First-principles data

| Crystal | Case | Theory | Remark | Relative energy with respect to the ferroelectric Pca2_1 film [meV per formula unit] |
|---|---|---|---|---|
| Mg-doped tetragonal (P42/nmc) HfO2 with Mg on 3.12% of cation sites and compensating vacancies on 1.56% of O sites | lattice-matched to the polar phase's (111) plane under +2% biaxial strain, own minimum-energy orientation, cation disorder from a single Hf31MgO63 SQS | r²SCAN+rVV10 | this method missed its lab check; the tetragonal cell is distorted, and is tetragonal only on average | 30.1 |
| antipolar orthorhombic (Pbca) Hf0.5Zr0.5O2 with Ti on 6.25% of the cation sites | clamped to the polar phase's (111) plane at +1% biaxial strain, in its own lowest orientation, one quasi-random Hf15Zr15Ti2O64 cell | r²SCAN+rVV10 | not checked against measurements | -5.4 |
| Pca2₁ ZrO2 with 6.25% Ce on the cation sites | lattice-matched to the polar phase's (111) plane under -2% biaxial strain, own minimum-energy orientation, cation disorder from a single Zr30Ce2O64 SQS | LDA | not checked against measurements | -0.3 |
| monoclinic P21/c ZrO2 co-doped with Y (6.25%) and Ta (6.25%) on the cation sublattice | lattice-matched to the polar phase's (001) plane under 0% biaxial strain, own minimum-energy orientation, cation disorder from a single Zr28Y2Ta2O64 SQS | r²SCAN | not checked against measurements | -37.7 |
| Y-doped tetragonal (P42/nmc) Hf0.5Zr0.5O2 with Y on 6.25% of cation sites and compensating vacancies on 1.56% of O sites | lattice-matched to the polar phase's (001) plane under +2% biaxial strain, own minimum-energy orientation, cation disorder from a single Hf15Zr15Y2O63 SQS | r²SCAN | the same calculation in r2SCAN+rVV10 missed its lab check; the tetragonal cell is distorted, and is tetragonal only on average | -31.3 |
| monoclinic P21/c HfO2 with 3.12% cation-site Ba doping and 1.56% of O sites vacant for charge compensation | lattice-matched to the polar phase's (111) plane under 0% biaxial strain, own minimum-energy orientation, cation disorder from a single Hf31BaO63 SQS | HSE06 on r²SCAN+rVV10 geometries | not checked against measurements; the monoclinic phase is strongly distorted | 17.1 |
| antipolar Pbca phase of ZrO2 with Sr substituted on 3.12% of the cation sites and 1.56% of the O sites vacant for charge compensation | lattice-matched to the polar phase's (001) plane under +3% biaxial strain, own minimum-energy orientation, cation disorder from a single Zr31SrO63 SQS | r²SCAN+rVV10 | not checked against measurements | -31.4 |
| monoclinic (P21/c) HfO2 | clamped to the polar phase's (101) plane at -3% biaxial strain, in its own lowest orientation | r²SCAN+rVV10 | not checked against measurements; the monoclinic phase is strongly distorted | -6.7 |